We ran r2SCAN+rVV10, against HSE06's band edges on a substitutional Ga impurity at the Ge site (GaGe) in triclinic Zn2Cu2Ge3I12 (P-1) and found that its donor ionization energy ΔED from the conduction band edge is 1.67 eV, its defect acceptor level above the valence band edge is 1.03 eV and its depth of the deepest CTL from the closest band edge is 1.03 eV. When a substitutional Pb impurity at the Bi site (PbBi) in monoclinic MgBi2S4 (C2/m) is calculated with r2SCAN+rVV10, against HSE06's band edges, the donor ionization energy ΔED from the conduction band edge is 2.09 eV, the defect acceptor level above the valence band edge is 0.19 eV and the depth of the deepest CTL from the closest band edge is 0.19 eV. When interstitial H (H(i)) in tetragonal SnYO2F (P4/nmm) is calculated with r2SCAN+rVV10, against HSE06's band edges, the donor ionization energy ΔED from the conduction band edge is 1.70 eV, the defect acceptor level above the valence band edge is 1.18 eV, the depth of the deepest CTL from the closest band edge is 1.18 eV and the formation energy of interstitial H⁺ with the Fermi level at the valence band maximum is 0.66 eV. When La on Sr's site in Ruddlesden-Popper Sr2TiO4 (I4/mmm) is calculated with a hydrogen-like model (on r2SCAN+rVV10's band mass) (remark: a hydrogen-like estimate), the donor ionization energy ΔED from the conduction band edge is 0.00 eV and the depth of the deepest CTL from the closest band edge is 0.00 eV. We ran r2SCAN, against HSE06's band edges on interstitial H in LaSe2 (P21/c) and found that its donor ionization energy ΔED from the conduction band edge is 0.19 eV, its defect acceptor level above the valence band edge is 0.55 eV, its depth of the deepest CTL from the closest band edge is 0.19 eV and its formation energy of interstitial H⁺ with the Fermi level at the valence band maximum is 1.32 eV. We ran r2SCAN, against HSE06's band edges on interstitial Na (Na(i)) in rhombohedral Bi3YO6 (R-3) and found that its donor ionization energy ΔED from the conduction band edge is 0.99 eV, its depth of the deepest CTL from the closest band edge is 0.99 eV and its defect acceptor level above the valence band edge is 2.52 eV. When interstitial H in CdIn2SnAs4 (I-42m) is calculated with a hydrogen-like model (on r2SCAN's band mass) (remark: a hydrogen-like estimate), the donor ionization energy ΔED from the conduction band edge is 0.00 eV and the depth of the deepest CTL from the closest band edge is 0.00 eV. When a substitutional Ca impurity at the Dy site (CaDy) in rhombohedral YDy3Se6 (R-3) is calculated with r2SCAN, against HSE06's band edges (remark: 4f levels left out), the donor ionization energy ΔED from the conduction band edge is 2.81 eV, the dopant acceptor ionisation energy from the valence-band edge is 0.34 eV and the depth of the deepest CTL from the closest band edge is 0.34 eV. When interstitial H (H(i)) in tetragonal Al5GaSb4As2 (P-4m2) is calculated with r2SCAN+rVV10, against HSE06's band edges, the donor ionization energy ΔED from the conduction band edge is 1.09 eV, the defect acceptor level above the valence band edge is 0.38 eV, the depth of the deepest CTL from the closest band edge is 0.38 eV and the formation energy of interstitial H⁺ with the Fermi level at the valence band maximum is 1.47 eV. When interstitial H in Cs2Ag2TiTe4 (P42/mcm) is calculated with r2SCAN+rVV10, against HSE06's band edges, the donor ionization energy ΔED from the conduction band edge is 0.80 eV, the defect acceptor level above the valence band edge is 0.74 eV, the depth of the deepest CTL from the closest band edge is 0.74 eV and the formation energy of interstitial H⁺ with the Fermi level at the valence band maximum is 1.21 eV. We ran r2SCAN, against HSE06's band edges on interstitial H (H(i)) in orthorhombic ZnCu2SiSe4 (Pna2_1) and found that its donor ionization energy ΔED from the conduction band edge is 1.16 eV, its defect acceptor level above the valence band edge is 0.83 eV, its depth of the deepest CTL from the closest band edge is 0.83 eV and its formation energy of interstitial H⁺ with the Fermi level at the valence band maximum is 1.10 eV. We ran r2SCAN, against HSE06's band edges on a substitutional Ga impurity at the Ge site (GaGe) in monoclinic ZnLi2GeS4 (Pc) and found that its donor ionization energy ΔED from the conduction band edge is 3.12 eV, its dopant acceptor ionisation energy from the valence-band edge is 0.86 eV and its depth of the deepest CTL from the closest band edge is 0.86 eV. When interstitial Ni (Ni(i)) in rhombohedral BeSiO3 (R-3c) is calculated with r2SCAN, against HSE06's band edges, the donor ionization energy ΔED from the conduction band edge is 3.22 eV, the defect acceptor level above the valence band edge is 6.46 eV and the depth of the deepest CTL from the closest band edge is 3.22 eV. We ran r2SCAN, against HSE06's band edges on Zn on In's site in CsInS2 (C2/c) and found that its donor ionization energy ΔED from the conduction band edge is 2.05 eV, its defect acceptor level above the valence band edge is 1.23 eV, its depth of the deepest CTL from the closest band edge is 1.23 eV, its acceptor-related emission peak energy is 1.21 eV and its classical carrier capture barrier ΔEb is 0.33 eV. We ran r2SCAN+rVV10, against HSE06's band edges on interstitial H (H(i)) in hexagonal Al2InSb3 (P6_3mc) and found that its donor ionization energy ΔED from the conduction band edge is 1.12 eV, its defect acceptor level above the valence band edge is 0.24 eV, its depth of the deepest CTL from the closest band edge is 0.24 eV and its formation energy of interstitial H⁺ with the Fermi level at the valence band maximum is 1.59 eV. When interstitial K (K(i)) in orthorhombic perovskite YLaO3 is calculated with r2SCAN, against HSE06's band edges, the donor ionization energy ΔED from the conduction band edge is 1.27 eV, the defect acceptor level above the valence band edge is 5.04 eV and the depth of the deepest CTL from the closest band edge is 1.27 eV.